{"compound": "ordered ZrGe₀.₅Si₀.₅S", "space_group": "P4̄m2", "method": "PBEsol", "a [Å]": 3.562, "unit cell dimension c [Å]": 7.996, "D_calc [g/cm^3]": 5.685, "average nearest-neighbor distance ⟨dNN⟩ [Å]": 2.612, "average nearest-neighbor distance around Zr (CN = 9) [Å]": 2.743}
{"compound": "FeSeS", "space_group": "Pmn21", "method": "MACE-MPA-0 (machine-learned potential)", "formation energy [eV atom⁻¹]": -0.4}
{"compound": "Co₃Ir", "space_group": "P6₃/mmc", "method": "PBEsol", "density of states within about 0.4 eV of the Fermi energy [states/eV per atom]": 1.188, "spin polarisation of the electronic states near the Fermi level [%]": -12.51, "largest single-site spin moment (m_max) [μB]": 1.668}
{"compound": "MnFeS₂O₈", "space_group": "C2/m", "system": "1 + 1 superlattice", "method": "PBE", "volume [Å3/atom]": 12}
{"compound": "ordered MnNiSe₀.₅S₀.₅Te", "space_group": "P3m1", "system": "1 + 1 superlattice", "method": "LDA", "volume [Å3/atom]": 17}
{"compound": "TiSnS₂TeSe", "space_group": "P3m1", "system": "1 + 1 superlattice", "method": "rev-vdW-DF2", "density of states within about 0.4 eV of the Fermi energy [states/eV per atom]": 0.214}
{"compound": "Hf2SiGeO8", "space_group": "Cmmm", "system": "1 + 1 superlattice", "method": "PBEsol", "D_calc [g/cm^3]": 7.718, "average nearest-neighbor distance ⟨dNN⟩ [Å]": 1.871, "a [Å]": 6.414, "b [Å]": 6.555, "unit cell dimension c [Å]": 5.994, "average nearest-neighbor distance around Si (CN = 6) [Å]": 1.835}
{"compound": "CsO", "space_group": "Immm", "method": "PBE", "directionally averaged hole effective mass (harmonic mean) [m_e]": 2.256}
{"compound": "WMoCo3Ni3", "space_group": "P3m1", "system": "2 + 2 superlattice", "method": "PBE", "volume [Å3/atom]": 12}
{"compound": "TmFe₂Si₂", "space_group": "I4/mmm", "method": "PET-OMat-S (machine-learned potential)", "formation energy [eV atom⁻¹]": -0.7}
{"compound": "BeSiCS", "system": "two-dimensional (2D) nanosheet, two layers, parallel, S over Be", "method": "PBE+D3", "interlayer binding energy of the bilayer [J/m^2]": 0.432}
{"compound": "Tl2O", "system": "sheet, two layers, turned 180°, Tl over a deeper Tl", "method": "r²SCAN", "ionization potential (IP) [eV]": 4.9}